gaseous SiH3(NC4H8) (name: (pyrrolidino)silane) was studied in binary-encounter-Bethe (BEB) theory on G0W0 levels//ωB97X-D3(BJ) (remark: not checked against measurements), where its energy of the electron-impact ionisation cross-section maximum equals 70 eV.

A Re_{Si} center in 4H-CSi (space group P63mc, #186) (4H polytype, charge +1, spin 1, on the quasi-cubic site of Si, about C3v symmetry, nucleus: Si with 4 C at 1.87 to 1.91 Å, 3.09 Å from the atom with the most spin, mean of 3 alike) was studied in hybrid DFT (HSE06) (remark: the isotropic part lacks core polarization), where its eigenvalue of A(²⁹Si) closest to zero equals -25.2 MHz, its ²⁹Si A-tensor principal component of second-largest magnitude equals -25.7 MHz and its largest-magnitude principal component of A(²⁹Si) equals -32.3 MHz.